one rhodium atom replacing aluminum in the uppermost plane of the aluminum-terminated (001) face of theta-CuAl₂, optimized geometry has Rh off its nominal site | rev-vdW-DF2 | height of Rh relative to the top atomic plane of the clean surface -0.45 angstrom | Rh displacement from the ideal lattice site 1.00 angstrom | r(Rh–nearest Al) 2.41 angstrom | r(Rh–nearest Cu) 2.73 angstrom | Bader charge on Rh -2.07 e | maximum host-atom displacement Δr_max 0.65 angstrom
bare Mo(110) surface, reaction MoO2Br2 → MoO2Br* + Br* at a full inhibitor layer of acetic acid (bound by AcOH → C2H3O* + O* + ½ H2; 3.9 per nm²), less one molecule per cell,, 1.54 nm² periodic slab model | optB88-vdW//r2SCAN+rVV10 (remark: not checked against measurements) | energy change of reaction from isolated reactants to adsorbed products -2.96 eV
bare W(110), reaction HfCpCl3 → C5H4Cl3Hf* + H* (by C-H scission; HfCpCl3 = trichloro(cyclopentadienyl)hafnium) at a full inhibitor layer of acetylacetone (enol) (bound by Hacac → C5H7O2* + ½ H2; 2.7 per nm²), 1.48 nm² cell, gas at 10 Pa | transition-state theory on r2SCAN+rVV10 (remark: not checked against measurements; with estimated vibrations) | log10(A / s⁻¹) for the reaction from the adsorbed state at 250 °C 12.2 | log10 of the first-order rate constant for reaction of the adsorbed species, in s⁻¹, at 250 °C -16.4
SiCl-covered Si/Ti-terminated C54-TiSi₂(131) (a < b < c setting), periodic surface cell of 1.11 square nanometres | optB88-vdW//rev-vdW-DF2 (remark: not checked against measurements; at best metastable in rev-vdW-DF2) | mean formation energy per adsorbate at 0.9 per nm², referenced to SiH₄(g), HCl(g) and H₂(g) -1.75 eV | mean formation energy per adsorbate at 10.9 per nm², referenced to SiH₄(g), HCl(g) and H₂(g) -1.01 eV